{"formula": "VO2", "sg": "I4/m", "case": "(100) surface, 10.0 Å film", "xc": "HSE06 hybrid DFT", "remark": "doubtful", "theoretical band gap [eV]": 0.95, "experiment": "bulk VO2 (monoclinic, P21/c): band gap = 0.7 eV (low-temperature semiconducting phase)"}
{"formula": "MnAl3", "sg": "I4/mmm", "case": "Ga substituting for Al (site 1 of 2), 1 in 27", "xc": "HSE06 hybrid DFT", "remark": "doubtful: it includes the strain energy of another functional's geometry", "substitution energy [eV]": 0.10}
{"formula": "Sc3Zn9Al2", "sg": "C2/m", "case": "neutral Zn vacancy (5-fold site), 28-atom cell, from the pure elements", "xc": "HSE06 hybrid DFT", "remark": "doubtful: it includes the strain energy of another functional's geometry", "formation energy [eV]": 1.12}
{"formula": "hexagonal CaMg6In4", "sg": "No. 187", "case": "neutral In vacancy defect (6-fold site), 33-atom host supercell", "xc": "r2SCAN+SOC", "density of states within about 0.4 eV of the Fermi level [states/eV per atom]": 0.341}
{"formula": "Ag2Cu3Al8", "sg": "Cmmm", "case": "neutral Al vacancy (10-fold site), 26-atom cell", "xc": "HISS", "density of states within about 0.4 eV of the Fermi level [states/eV per atom]": 0.215}
{"formula": "trigonal Na2Ta2SeS3", "sg": "No. 156", "xc": "PET-OMAD-S (machine-learned potential)", "lowest optical phonon at the zone centre (negative if imaginary) [cm⁻¹]": 38.71}
{"formula": "tetragonal Hf4PdGa", "sg": "No. 124", "case": "Ag incorporated on the Pd sublattice, on 1 of 4 sublattice sites", "xc": "r2SCAN meta-GGA", "lattice constant a [Å]": 6.672, "lattice constant c [Å]": 5.309, "mean distance from the doped site to its 10 nearest neighbours [Å]": 2.833, "change in volume per atom [%]": 0.607}
{"formula": "monoclinic Hf5Te8", "sg": "No. 12", "case": "I incorporated on the Te sublattice (site 1 of 3), on 1 of 16 sublattice sites", "xc": "r2SCAN+rVV10", "density of states within about 0.4 eV of the Fermi level [states/eV per atom]": 0.472}
{"formula": "trigonal Sc2C", "sg": "No. 164", "case": "(10-10) face, film 11.4 angstroms in thickness", "xc": "HSE06 hybrid DFT", "remark": "doubtful: it includes the strain energy of another functional's geometry", "surface energy [J/m2]": 1.63}
{"formula": "AuCu3-type YPd3", "case": "neutral Y vacancy defect, 32-atom host supercell", "xc": "MS1", "density of states within about 0.4 eV of the Fermi level [states/eV per atom]": 0.807}
{"formula": "monoclinic Mo4S3Se2Te3", "sg": "No. 6", "case": "neutral S-on-Te antisite defect (site 3 of 3), 24-atom host supercell", "xc": "GW (G0W0@r2SCAN)", "theoretical widest gap near the Fermi level [eV]": 1.161, "theoretical gap between filled and empty levels [eV]": 1.161}
{"formula": "triclinic Sn2GeTe4", "sg": "No. 2", "case": "neutral Kr in an interstitial position, 35-atom host supercell", "xc": "HSE06 hybrid DFT", "density of states within about 0.4 eV of the Fermi level [states/eV per atom]": 0.350}
{"formula": "trigonal LaAlSi2", "sg": "No. 164", "case": "(11-20) face, film 8.3 angstroms in thickness", "xc": "HSE06 hybrid DFT", "density of states within about 0.2 eV of the Fermi level [states/eV per atom]": 0.299}
{"formula": "tetragonal Pt2Cu3", "sg": "No. 84", "case": "(001) face, film 7.6 angstroms in thickness", "xc": "HSE06 hybrid DFT", "work function [eV]": 5.15}
{"formula": "monoclinic NbNO", "sg": "No. 12", "xc": "r2SCAN meta-GGA", "mean distance from Nb to its 6 nearest neighbours [Å]": 2.064}
{"formula": "α-RuP4", "case": "(010) face, film 9.3 angstroms in thickness", "xc": "HSE06 hybrid DFT", "electron affinity [eV]": 4.54}